First-principles data

PBE0-D3(BJ) gives gaseous BaI2 a r(Ba-I) between the central atom and the ligand of 3.110 Å, an intrinsic atomic orbital (IAO) charge of the central Ba atom of 1.81 e and a q_Bader(Ba), central atom of 1.54 e.

ωB97X-D3(BJ) predicts that gaseous BaI⁻ (singlet, anion of: barium monoiodide) has a d(Ba–I) of 3.010 Å.